{"formula": "ordered Hf0.2Ti0.8N", "sg": "R-3m", "case": "biaxially strained by +1% in the (0001) plane", "xc": "PBEsol", "density of electronic states g(E) within roughly 0.2 eV on either side of the Fermi level [states/eV per atom]": 0.414, "strain energy [meV atom⁻¹]": 2.998, "average in-plane stress (tensile positive) [GPa]": 5.173}
{"formula": "AlSnCoRu", "sg": "P4mm", "case": "biaxially strained by +1% in the (001) plane", "xc": "r2SCAN", "density of electronic states g(E) within roughly 0.2 eV on either side of the Fermi level [states/eV per atom]": 0.280, "spin polarisation near the Fermi level [%]": 14.93, "maximum spin magnetic moment on a single atom [Bohr magnetons]": 0.871}
{"formula": "MgO2", "sg": "Fm-3m", "xc": "PBE", "density of electronic states g(E) within roughly 0.2 eV on either side of the Fermi level [states/eV per atom]": 1.133, "average band velocity magnitude at EF [10⁵ m/s]": 3.770, "energy relative to the Pa-3 phase [meV atom⁻¹]": 635.4}
{"formula": "Sn2ZrAg2Sr", "sg": "R3m", "case": "+1.6% biaxial strain parallel to (0001), zero out-of-plane strain", "xc": "WC", "density of electronic states g(E) within roughly 0.2 eV on either side of the Fermi level [states/eV per atom]": 0.204}
{"formula": "PbSi2CGe2", "sg": "Imm2", "xc": "vdW-DF-cx", "density of electronic states g(E) within roughly 0.2 eV on either side of the Fermi level [states/eV per atom]": 0.381}
{"formula": "WReSSe3", "case": "sheet", "xc": "PBE", "density of electronic states g(E) within roughly 0.2 eV on either side of the Fermi level [states/eV per atom]": 0.406}
{"formula": "Zr2HfCN2", "sg": "P3m1", "case": "on the lattice of Ti2HfCN2", "xc": "vdW-DF-cx", "density of electronic states g(E) within roughly 0.2 eV on either side of the Fermi level [states/eV per atom]": 0.251}
{"formula": "AsRuO3", "sg": "R3m", "case": "biaxially strained by +1.6% in the (0001) plane", "xc": "PBE", "density of electronic states g(E) within roughly 0.2 eV on either side of the Fermi level [states/eV per atom]": 0.610}
{"formula": "AgLaO3", "sg": "R-3c", "case": "starting from the R-3c structure", "xc": "PBEsol", "remark": "doubtful", "density of electronic states g(E) within roughly 0.2 eV on either side of the Fermi level [states/eV per atom]": 0.197}
{"formula": "InLaSb", "sg": "I4_1md", "case": "lattice parameters set to LaInBi values", "xc": "PBE", "density of electronic states g(E) within roughly 0.2 eV on either side of the Fermi level [states/eV per atom]": 0.480}
{"formula": "Al4C2Sn", "sg": "R3m", "xc": "r2SCAN", "density of electronic states g(E) within roughly 0.2 eV on either side of the Fermi level [states/eV per atom]": 0.215}
{"formula": "NiFe", "sg": "Cm", "xc": "PBE", "density of electronic states g(E) within roughly 0.2 eV on either side of the Fermi level [states/eV per atom]": 0.793, "spin polarisation near the Fermi level [%]": -57.97, "maximum spin magnetic moment on a single atom [Bohr magnetons]": 2.700, "experiment": "Fe0.5Ni0.5 (alloy, Fm-3m): ordered moment = 2.6 μB (for Fe, neutron diffraction and magnetometry)"}
{"formula": "Al3Ni2Pt", "sg": "Fmm2", "case": "uniaxial [100] strain of +1.2%", "xc": "r2SCAN", "density of electronic states g(E) within roughly 0.2 eV on either side of the Fermi level [states/eV per atom]": 0.373, "strain energy [meV atom⁻¹]": 1.254, "stress along the uniaxial loading direction (positive for tension) [GPa]": 2.571}
{"formula": "Sn8CuAu", "sg": "C222", "case": "uniaxial [100] strain of +2%", "xc": "optB88-vdW", "remark": "doubtful", "density of electronic states g(E) within roughly 0.2 eV on either side of the Fermi level [states/eV per atom]": 0.539}
{"formula": "ZnSiN2", "sg": "P-6m2", "xc": "r²SCAN+rVV10", "density of electronic states g(E) within roughly 0.2 eV on either side of the Fermi level [states/eV per atom]": 0.391, "average band velocity magnitude at EF [10⁵ m/s]": 3.612}
{"formula": "Al3CuIr", "sg": "P3m1", "case": "lattice parameters set to CoCuAl3 values", "xc": "PBEsol", "density of electronic states g(E) within roughly 0.2 eV on either side of the Fermi level [states/eV per atom]": 0.189, "Drude plasma energy ħω_p averaged over directions [eV]": 5.377, "in-plane Drude plasma frequency [eV]": 5.813, "Drude plasma frequency for light polarized along c [eV]": 4.379, "product of resistivity and electron mean free path, averaged over directions [10⁻¹⁶ Ω m²]": 15.57, "in-plane ρ0 × λ (⊥ c) [10⁻¹⁶ Ω m²]": 13.19}
{"formula": "TaPbS3Te", "sg": "P3m1", "case": "at 0.5 GPa", "xc": "LDA", "density of electronic states g(E) within roughly 0.2 eV on either side of the Fermi level [states/eV per atom]": 0.547}
{"formula": "VMnC2", "sg": "P-6m2", "case": "-3% axial strain along [0001] at fixed cross-section", "xc": "PBEsol", "density of electronic states g(E) within roughly 0.2 eV on either side of the Fermi level [states/eV per atom]": 0.419, "average band velocity magnitude at EF [10⁵ m/s]": 2.409, "strain energy [meV atom⁻¹]": 19.82, "stress along the uniaxial loading direction (positive for tension) [GPa]": -26.06}
{"formula": "Ni6PdFe", "sg": "P4/mmm", "case": "biaxially strained by +3% in the (001) plane", "xc": "PBEsol", "density of electronic states g(E) within roughly 0.2 eV on either side of the Fermi level [states/eV per atom]": 1.186, "spin polarisation near the Fermi level [%]": -68.13, "maximum spin magnetic moment on a single atom [Bohr magnetons]": 2.797, "strain energy [meV atom⁻¹]": 13.79, "average in-plane stress (tensile positive) [GPa]": 6.396}
{"formula": "NiPdTi2Si4", "sg": "Pm", "xc": "PBE", "remark": "doubtful", "density of electronic states g(E) within roughly 0.2 eV on either side of the Fermi level [states/eV per atom]": 0.327}
{"formula": "SbNbTe4", "sg": "P-6m2", "case": "uniaxial [1-100] strain of +1.2%", "xc": "vdW-DF2", "density of electronic states g(E) within roughly 0.2 eV on either side of the Fermi level [states/eV per atom]": 0.904}
{"formula": "WTaSi2C4", "sg": "P3m1", "case": "-2.4% biaxial strain parallel to (0001), zero out-of-plane strain", "xc": "PBE", "density of electronic states g(E) within roughly 0.2 eV on either side of the Fermi level [states/eV per atom]": 0.420, "strain energy [meV atom⁻¹]": 22.09, "average in-plane stress (tensile positive) [GPa]": -12.63}
{"formula": "Mg2Li", "sg": "P6_3/mmc", "xc": "PBEsol", "remark": "doubtful", "density of electronic states g(E) within roughly 0.2 eV on either side of the Fermi level [states/eV per atom]": 0.382}
{"formula": "VSSe", "sg": "P63mc", "xc": "PBE", "density of electronic states g(E) within roughly 0.2 eV on either side of the Fermi level [states/eV per atom]": 0.773}